First-principles data

When Ca2CuSn [P4/mmm] is calculated with r²SCAN, the 450 nm reflectance is 46 %, the 550 nm reflectance is 57 %, the 633 nm reflectance is 67 % and the 650 nm reflectance is 69 %.